First-principles data

- Ni4SiGe3 (Pm), ε_biax = -1.5% in the (010) plane: SevenNet-l3i5 (machine-learned potential) E(ε) − E(0) 1.990 meV atom⁻¹, ⟨σ_∥⟩ (tension positive) -1.665 GPa